Calculated properties

Within DFT-LDA, V substituting for Nb in HfNbS4 (P-3m1) (1 in 4) (remark: doubtful) is found to have a substitutional energy of 0.74 eV.
Niobium incorporated on the hafnium sublattice (NbHf) (site 2 of 3) in Hf$_3$ZrS$_7$Se (P1, No. 1) (1/6 substitution) was studied in PET-OMat-S (machine-learned potential) (remark: doubtful: it includes the strain energy of another functional's geometry), where its substitutional energy equals 2.27 eV.